Computed values

With optB88-vdW, we obtain for Nb2 Sn1 (Cmmm) a density of states within about 0.2 eV of the Fermi energy of 0.647 states/eV per atom, a G$_H$ of 47.84 GPa, a Young's modulus (Voigt–Reuss–Hill average) of 129.2 GPa, a polycrystalline Poisson's ratio ν (Hill average) of 0.350, a longitudinal wave velocity of the polycrystalline aggregate of 4.903 km s⁻¹ and a polycrystalline transverse sound velocity of 2.355 km s⁻¹.
Calculations on Cu1 Mg4 Rh1 (I422) (+4.5% shear strain between [110] and [001]) with OFR2 yield a density of states within about 0.2 eV of the Fermi energy of 0.254 states/eV per atom.
Calculations on VSe2 (R3m) (at 2 GPa) with LDA yield a density of states within about 0.2 eV of the Fermi energy of 0.908 states/eV per atom, an avg. Fermi velocity v$_F$ of 2.032 10⁵ m/s, a spin polarization near E$_F$ of -13.83 % and a largest atomic spin magnetic moment of 0.365 Bohr magnetons.
Calculations on Ga2 Ir1 Ru1 (P4/mmm) with HSE06 yield a density of states within about 0.2 eV of the Fermi energy of 0.197 states/eV per atom and an avg. Fermi velocity v$_F$ of 10.79 10⁵ m/s.
Calculations on Ba1 Bi1 O6 Pt1 (P312) (-0.5% uniaxial strain along [11-20]) with AM05 yield a density of states within about 0.2 eV of the Fermi energy of 0.870 states/eV per atom.
With OFR2, we obtain for Ag2 Cu3 Sr1 (P6/mmm) (remark: doubtful) a density of states within about 0.2 eV of the Fermi energy of 0.441 states/eV per atom.
With r2SCAN+SOC, we obtain for Ba1 Cu1 Pt1 Zn1 (R3m) a density of states within about 0.2 eV of the Fermi energy of 0.425 states/eV per atom.
With PBEsol, we obtain for PtRh2 (P-3m1) a density of states within about 0.2 eV of the Fermi energy of 1.556 states/eV per atom, an avg. Fermi velocity v$_F$ of 4.096 10⁵ m/s, a polarization-averaged intraband plasma energy of 8.470 eV, a ħω_p,ab of 8.795 eV, an ω$_p$ ∥ c of 7.778 eV and a direction-averaged ρλ of 3.659 10⁻¹⁶ Ω m².